Calculated properties

MnSi$_2$VY (space group I$\bar{4}$m2), (100) facet, 7.6 Å thick film / DFT-r2SCAN (remark: doubtful) / surface energy 2.02 J/m²
GaIn$_4$Te$_5$ (space group Immm), (010) facet, 6.1 Å thick film / HSE12s / computed band gap 0.00 eV
C$_2$TeY$_4$ (space group R$\bar{3}$m), (11$\bar{2}$0) facet, 7.4 Å thick film / DFT-r2SCAN / mean distance to the nearest neighbour 2.420 Å / distance between the film's outermost nuclei 6.862 Å / shortest distance between two atoms 2.284 Å
BaMoF6, (11-20) film, about 11 Å thick (on the ordered crystal's own axes) / DFT-PBEsol / lattice constant a 4.958 Å / lattice constant b 6.500 Å / mean distance to the nearest neighbour 2.043 Å / height between the outermost atoms 10.19 Å
BaS$_3$Y$_2$ (space group P$\bar{3}$m1), (10$\bar{1}$0) facet, 13.8 Å thick film / DFT-PBEsol / work function 3.59 eV
Cu$_7$Pt$_3$ (space group C2/m) / DFT-PBEsol / elastic Debye temperature 313.5 K
AgCu2Zn3 (space group P4/mmm) / WC / formation energy -0.10 eV per atom
HfZrCSb (space group P-3m1) / DFT-PBEsol / computed band gap 0.00 eV
AuCrTe2 (space group R-3m), (11-20) surface, 9.9 Å film / HSE12s / net magnetic moment 0.77 μB per atom
MoNbO$_8$Ti$_2$ (space group C222) / DFT-PBEsol / formation energy -2.67 eV per atom
AuBaLaTe$_3$ (space group P2$_1$/m), neutral barium vacancy (V$_{\mathrm{Ba}}$), pure-element reservoirs, 24-atom supercell / DFT-PBEsol (remark: doubtful) / formation energy 4.80 eV
Nb$_2$Si (space group I4/mcm), (101) facet, 5.9 Å thick film / DFT-r2SCAN / mean distance to the nearest neighbour 2.580 Å / distance between the film's outermost nuclei 4.201 Å / shortest distance between two atoms 2.525 Å